monoclinic CaMnF5 (P21/c)
functional: r2SCAN+U shifted to the HSE06 gap
photon energy at which the direct absorption coefficient reaches 1 μm⁻¹: 5.89 eV
calculated absorption onset energy minus bandgap: 1.92 eV
photon energy at which the direct absorption coefficient reaches 10 μm⁻¹: 6.39 eV
direct contribution to the absorption coefficient at 589 nm: 0.00 per μm
photovoltaic efficiency limit of a 0.5 μm film from direct optical transitions: 0.0 %

monoclinic K3La2NdO6 (C2/m)
functional: r2SCAN shifted to the HSE06 gap
remark: 4f levels left out
photon energy at which the direct absorption coefficient reaches 1 μm⁻¹: 5.22 eV
calculated absorption onset energy minus bandgap: 0.02 eV
photon energy at which the direct absorption coefficient reaches 10 μm⁻¹: 5.56 eV
direct contribution to the absorption coefficient at 589 nm: 0.00 per μm
photovoltaic efficiency limit of a 0.5 μm film from direct optical transitions: 0.0 %